DFT results

r²SCAN predicts that monoclinic RbTaO3 (C2/m) has a number of electrons in occupied 4p states per Rb atom of 6.0, a mean energy of the filled rubidium 4p states measured from the valence band edge of -9.08 eV, a number of electrons in occupied 5d states per Ta atom of 2.4, a mean energy of the filled tantalum 5d states measured from the valence band edge of -3.28 eV, a number of electrons in occupied 2p states per O atom of 5.0 and a mean energy of the filled oxygen 2p states measured from the valence band edge of -1.91 eV.